First-principles data

Compound	System	Theory	Remark	Result
InGaZnO₄ quenched into the amorphous state at 270 K ps⁻¹	nearest metal to an H on metal at an O vacancy holding two H (charge +2)	r²SCAN ΔSCF	not checked against measurements; a learned potential made the glass; without the cell's charged background, about 0.2 eV higher per unit of positive charge; some sites include a lasting rearrangement of the glass	Ga 2p ⟨ΔEb⟩ over 5 Ga sites (zero at the mean Ga binding energy of the film without defects) 0.41 eV; minimum Ga 2p core-level binding-energy shift over 5 Ga sites (relative to the Ga mean in the defect-free film) 0.21 eV; Ga 2p chemical shift with respect to the average Ga 2p binding energy in the defect-free film, highest of 5 sites where that atom is gallium 0.58 eV
a-Ga₂O₃	Ga atom (neighbours O at 1.76, 1.85 and 1.90 Å; H at 1.56 Å; nearest metal Ga at 3.09 Å; 1.56 Å from the defect) at an O vacancy holding one H (charge +1; as H on metal; the missing O was bonded to 4 Ga; nearest metals Ga at 1.8 Å, Ga at 2.1 Å, Ga at 2.2 Å, Ga at 2.3 Å and Ga at 3.4 Å)	HSE06 ΔSCF on r²SCAN geometries	not checked against measurements; a learned potential made the glass; without the cell's charged background, about 0.2 eV higher per unit of positive charge	Ga 2p chemical shift in binding energy, referenced to the average of all Ga sites in the defect-free film 0.01 eV
epitaxial Al₀.₂₅Ga₀.₇₅N constrained to the in-plane lattice of its GaN(0001) substrate	Ga atom (bonded to 4 N at 1.95 to 1.97 Å; 3.4 Å from the defect's centre; 6.1 Å into the Al0.25Ga0.75N from the interface at the N face (000-1) of GaN) at interstitial H (charge +1; 4.9 Å into the Al0.25Ga0.75N from the interface at the N face (000-1) of GaN) in a stack	PBEsol ΔSCF on HSE06 geometries	atoms' shifts narrowly missed their lab check; one small model of the interface; the alloy is an ordered stand-in; includes this model's interface dipole	Ga 2p binding energy minus its average over interior sites of the GaN without the defect 0.43 eV; initial-state component of the Ga 2p binding-energy shift, referenced to the average peak position inside the pristine GaN 0.39 eV; screening contribution to the Ga 2p core-level shift, referenced to the average inside the GaN without the defect 0.04 eV